r2SCAN meta-GGA gives a Ga atom (bonded to 4 O; to 5 O without the defect; 3.94 Å from the defect) at an O vacancy with one H 2.1 Å away (charge -1; as H on metal; the missing O was bonded to 3 Ga; the metals nearest to the vacant site are Ga at 1.5 Å, Ga at 1.7 Å, Ga at 2.5 Å, Ga at 3.5 Å and Zn at 3.5 Å) in amorphous Ga-Zn-O with Ga:Zn = 5:1 (remark: such values missed their lab check; a learned potential made the glass; metals trap two of the electrons) a NQCC C_Q for Ga-71 of 13.5 MHz and an electric-field-gradient (EFG) asymmetry η of 0.66. HSE06 on r2SCAN geometries predicts that a Ga atom (bonded to 4 O; 3.88 Å from the defect) at an O vacancy (charge +2; the missing O was bonded to 3 Ga; nearest metals Ga at 1.8 Å, Ga at 2.3 Å, Ga at 2.4 Å, Ga at 2.5 Å and In at 3.5 Å) in amorphous In-Ga-O with In:Ga = 1:5 (remark: such values missed their lab check; a learned potential made the glass) has a NQCC C_Q for Ga-71 of 30.4 MHz. LAK on r2SCAN geometries predicts that a Ga atom (bonded to 5 O; 3.32 Å from the defect) at an O vacancy holding one H (charge +1; as H on metal; the missing O was bonded to 2 Ga and 2 Zn; nearest metals Ga at 2.2 Å, Zn at 2.4 Å, Ga at 2.4 Å, Zn at 2.6 Å and Ga at 3.5 Å) in amorphous Ga-Zn-O with Ga:Zn = 2:1 (remark: such values missed their lab check; a learned potential made the glass) has a NQCC C_Q for Ga-71 of -12.3 MHz. r2SCAN with semicore states gives a Ga atom (bonded to 4 O at 1.80 to 1.90 Å) in amorphous Ga-Zn-O with Ga:Zn = 1:1 (defect-free, quenched sample 5) (remark: such values missed their lab check; a learned potential made the glass) a NQCC C_Q for Ga-71 of 17.5 MHz. r2SCAN meta-GGA gives a Ga atom (with a share of the trapped electrons; neighbours O at 1.84, 1.88 and 1.89 Å; nearest metal In at 2.63 Å; 4.05 Å from the defect) at interstitial H (charge -1; as a hydroxyl; nearest metals Zn at 2.3 Å, Zn at 2.4 Å, Ga at 2.5 Å, Ga at 2.6 Å and Zn at 2.7 Å) in a-InGaZnO (In:Ga:Zn = 2:3:1) (remark: such values missed their lab check; a learned potential made the glass; metals trap two of the electrons, and in HSE06 such forms are almost never as stable as charge +1) a NQCC C_Q for Ga-71 of -16.7 MHz and an electric-field-gradient (EFG) asymmetry η of 0.26. r2SCAN meta-GGA predicts that a Ga atom (bonded to 4 O; 3.25 Å from the defect) at interstitial H (charge -1; as H on metal; nearest metals In at 1.8 Å, Ga at 1.9 Å, Ga at 2.6 Å, In at 2.7 Å and Ga at 3.2 Å) in amorphous In-Ga-O with In:Ga = 1:2 (remark: such values missed their lab check; a learned potential made the glass; usually not the lowest form at this charge) has a NQCC C_Q for Ga-71 of -9.9 MHz and an electric-field-gradient (EFG) asymmetry η of 0.81. LAK on r2SCAN geometries predicts that a Ga atom (bonded to 4 O; 3.65 Å from the defect) at interstitial H (charge -1; as a hydroxyl; nearest metals Zn at 2.5 Å, Ga at 2.5 Å, Zn at 2.5 Å, Ga at 2.7 Å and Zn at 3.0 Å) in amorphous In-Ga-Zn oxide (In:Ga:Zn = 1:3:6) (remark: such values missed their lab check; a learned potential made the glass; metals trap two of the electrons, and in HSE06 such forms are almost never as stable as charge +1; includes a lasting rearrangement of the glass) has a NQCC C_Q for Ga-71 of -10.8 MHz. HSE06 on r2SCAN geometries gives a Ga atom (bonded to 6 O; 3.81 Å from the defect) at an O vacancy holding one H (charge +1; as H on metal; the missing O was bonded to 2 In, 1 Ga and 1 Zn; nearest metals Ga at 1.8 Å, Zn at 2.1 Å, In at 2.2 Å, In at 2.5 Å and In at 3.4 Å) in a-InGaZnO (In:Ga:Zn = 3:2:1) (remark: such values missed their lab check; a learned potential made the glass) a NQCC C_Q for Ga-71 of 17.0 MHz. LAK on r2SCAN geometries predicts that a Ga atom (bonded to 5 O; to 6 O without the defect; 2.64 Å from the defect) at interstitial H (charge +1; as a hydroxyl; nearest metals Ga at 2.3 Å, Ga at 2.6 Å, Ga at 2.7 Å, Ga at 2.7 Å and Ga at 2.9 Å) in amorphous Ga2O3 (remark: such values missed their lab check; a learned potential made the glass) has a NQCC C_Q for Ga-71 of -19.4 MHz. LAK on r2SCAN geometries gives a Ga atom (bonded to 4 O at 1.84 to 1.88 Å) in a-InGaZnO (In:Ga:Zn = 1:4:1) (defect-free, quenched sample 4) (remark: such values missed their lab check; a learned potential made the glass) a NQCC C_Q for Ga-71 of -15.7 MHz. LAK on r2SCAN geometries predicts that a Ga atom (bonded to 4 O at 1.81 to 1.86 Å) (the highest in coupling of 3 such) in amorphous In-Ga oxide (In:Ga = 3:1) (defect-free, quenched sample 7) (remark: such values missed their lab check; a learned potential made the glass) has a NQCC C_Q for Ga-71 of 12.2 MHz. r2SCAN meta-GGA predicts that a Ga atom (bonded to 4 O; to 5 O without the defect; 2.50 Å from the defect) at interstitial H (charge +1; as a hydroxyl; nearest metals Ga at 2.5 Å, Ga at 2.5 Å, In at 2.8 Å, In at 2.8 Å and Ga at 3.2 Å) in InGaZnO₄ (amorphous) (remark: such values missed their lab check; a learned potential made the glass; includes a lasting rearrangement of the glass) has a NQCC C_Q for Ga-71 of -14.9 MHz and an electric-field-gradient (EFG) asymmetry η of 0.81. HSE06 on r2SCAN geometries gives a Ga atom (bonded to 4 O; to 5 O without the defect; 3.95 Å from the defect) at an O vacancy with one H 2.1 Å away (charge -1; as H on metal; the missing O was bonded to 2 In and 1 Ga; the metals nearest to the vacant site are Ga at 1.6 Å, In at 2.0 Å, In at 2.2 Å, In at 3.7 Å and Ga at 3.7 Å) in amorphous In-Ga-O with In:Ga = 1:1 (remark: such values missed their lab check; a learned potential made the glass; it may ionize in a larger cell; metals trap two of the electrons, and in HSE06 such forms are almost never as stable as charge +1) a NQCC C_Q for Ga-71 of 21.5 MHz. r2SCAN meta-GGA gives a Ga atom (bonded to 4 O; 3.92 Å from the defect) at an O vacancy holding one H (charge +1; as H on metal; the missing O was bonded to 3 In and 1 Zn; nearest metals In at 2.2 Å, In at 2.3 Å, Zn at 2.5 Å, In at 2.6 Å and Ga at 3.3 Å) in a-InGaZnO (In:Ga:Zn = 4:1:1) (remark: such values missed their lab check; a learned potential made the glass) a NQCC C_Q for Ga-71 of 21.5 MHz and an electric-field-gradient (EFG) asymmetry η of 0.79. LAK on r2SCAN geometries gives a Ga atom (bonded to 4 O at 1.82 to 1.93 Å) in amorphous In-Ga-O with In:Ga = 2:1 (defect-free, quenched sample 4) (remark: such values missed their lab check; a learned potential made the glass) a NQCC C_Q for Ga-71 of -18.1 MHz. r2SCAN meta-GGA gives a Ga atom (bonded to 4 O; 2.67 Å from the defect) at interstitial H (charge -1; as a hydroxyl; nearest metals Zn at 2.6 Å, Zn at 2.7 Å, Ga at 2.7 Å, In at 2.8 Å and Ga at 2.9 Å) in a-InGaZnO (In:Ga:Zn = 1:3:2) (remark: such values missed their lab check; a learned potential made the glass; metals trap two of the electrons, and in HSE06 such forms are almost never as stable as charge +1) a NQCC C_Q for Ga-71 of 13.4 MHz and an electric-field-gradient (EFG) asymmetry η of 0.50. HSE06 on r2SCAN geometries predicts that a Ga atom (bonded to 4 O; 3.61 Å from the defect) at an O vacancy (charge 0; the missing O was bonded to 1 In and 2 Zn; nearest metals Zn at 1.9 Å, Zn at 2.0 Å, Ga at 2.7 Å, In at 2.7 Å and Zn at 3.5 Å) in amorphous In-Ga-Zn oxide (In:Ga:Zn = 1:1:2) (remark: such values missed their lab check; a learned potential made the glass) has a NQCC C_Q for Ga-71 of 10.0 MHz.